We ran SevenNet-l3i5 (machine-learned potential) on ZrV2NiSi2 (space group R-3m) (remark: doubtful: it relaxed to a cell whose proportions differ from the given one's by over 8%) and found that its V/N is 16.3 A^3/atom.

We ran MACE-MPA-0+D3(BJ) (machine-learned potential) on rhombohedral KInC$_{2}$O$_{6}$ (space group R-3, #148) and found that its ΔE$_{f}$ is -1.81 eV/atom.

We ran r2SCAN on orthorhombic MoCo$_{5}$ (space group Cmmm, #65) and found that its net magnetization is 1.00 μB/atom.

We ran HSE06 on tetragonal SrAg$_{2}$Pb$_{2}$ (space group P4/nmm, #129) and found that its V/N is 28.0 A^3/atom.

We ran MACE-MPA-0 (machine-learned potential) on a freestanding sheet of ordered As$_{2}$S$_{1.5}$Te$_{1.5}$ (+3% biaxial strain in its plane) and found that its elastic strain energy is 5.814 meV per atom and its mean in-plane 2D stress (positive = tensile) is 1.034 N/m.

When tetragonal CdCuAs (space group I4$_{1}$md, #109) is calculated with r2SCAN, the DOS near E$_{F}$ (about ±0.2 eV) is 0.287 states/eV per atom.

When rhombohedral Sb$_{4}$Te$_{3}$ (space group R-3m, #166) (-1.2% uniaxial strain along [0001]) is calculated with rev-vdW-DF2, the elastic strain energy is 0.502 meV per atom and the uniaxial normal stress (compression negative) is -0.409 GPa.

We ran r2SCAN on hexagonal Mg$_{3}$La$_{3}$RuPd$_{2}$ (space group P-62m, #189) and found that its DOS near E$_{F}$ (about ±0.2 eV) is 0.664 states/eV per atom.

When hexagonal CaPdP (space group P6$_{3}$/mmc, #194) (+1% biaxial strain in the (10-10) plane) is calculated with PBEsol, the V/N is 19.7 A^3/atom.

We ran OFR2 on rhombohedral Pb$_{3}$BiO$_{6}$ (space group R-3, #148) and found that its ΔE$_{f}$ is -1.06 eV/atom.

We ran PBEsol+DMFT on trigonal Ru$_{2}$IrO$_{6}$ (space group P-3m1, #164) (+1.6% biaxial strain in the (0001) plane, other dimensions held) and found that its maximum dynamically screened moment of a d shell in the paramagnetic state is 0.110 μ_B, its maximum instantaneous local moment of a d shell is 1.282 μ_B and its QP mass enhancement is 1.097.

We ran r2SCAN on monoclinic ZrTi$_{3}$Co$_{2}$Si$_{2}$ (space group Pm, #6) and found that its ρ is 5.647 g/cc, its mean nearest-neighbor separation is 2.462 angstrom, its lattice parameter along the a axis is 5.114 angstrom, its b-axis length is 3.643 angstrom, its length of lattice vector c is 6.457 angstrom and its angle β between the conventional lattice vectors a and c is 91.90 °.

We ran PET-MAD-S 1.6 (machine-learned potential) on trigonal CaYZn$_{2}$Ga$_{2}$ (space group P-3m1, #164) (+2% biaxial strain in the (0001) plane) and found that its V/N is 21.4 A^3/atom.

When monoclinic C$_{6}$H$_{6}$BFO$_{2}$ (space group P2$_{1}$/c, #14) (+1% biaxial strain in the (010) plane) is calculated with r2SCAN+D3(BJ), the direction-averaged hole mass m$_{h}$ (harmonic mean) is 3.739 m_0, the elastic strain energy is 0.210 meV per atom and the ⟨σ$_{∥}$⟩ (tension positive) is 0.355 GPa.

When tetragonal CeAu2Sn2 (space group #139) is calculated with HISS, the computed electronic band gap is 0.00 eV.

When PdNi3Ge2 (space group P3m1) is calculated with PET-OMat-S (machine-learned potential) (remark: without LO-TO splitting), the highest optical phonon frequency at Γ is 278 cm^-1.

When rhombohedral CaMnCl6 (space group #148) is calculated with WC (remark: doubtful: it includes the strain energy of another functional's geometry), the ΔE$_{f}$ is -1.41 eV/atom.

When monoclinic BaTeBr$_{6}$ (space group C2/m, #12) is calculated with r2SCAN, the direction-averaged hole mass m$_{h}$ (harmonic mean) is 0.352 m_0.

We ran MACE-MPA-0 (machine-learned potential) on orthorhombic FeCoB$_{2}$ (space group Imma, #74) and found that its ΔE$_{f}$ is -0.36 eV/atom.

When Y4AuHg (space group P4/mmm) (on the lattice of Y4AuZn) is calculated with PBEsol, the bulk elastic modulus is 65 GPa.

We ran PET-OMat-S (machine-learned potential) on Cd2Hg4S5Se (space group P3m1) (remark: without LO-TO splitting) and found that its highest optical phonon frequency at Γ is 273 cm^-1.

We ran LDA on Ti2InAl (space group P4/mmm) and found that its ΔE$_{f}$ is -0.36 eV/atom.

When Ga3AlAs3Sb (space group R3m) is calculated with r2SCAN (remark: doubtful: the gap is so narrow that the bands may be inverted), the direction-averaged hole mass m$_{h}$ (harmonic mean) is 0.124 m_0.

When rhombohedral LiYTi$_{2}$O$_{6}$ (space group R3, #146) is calculated with HSE06, the ρ is 4.404 g/cc, the mean nearest-neighbor separation is 1.925 angstrom, the lattice parameter along the a axis is 5.275 angstrom, the length of lattice vector c is 13.50 angstrom and the Y-site bond length averaged over the 6 nearest neighbours is 2.288 angstrom.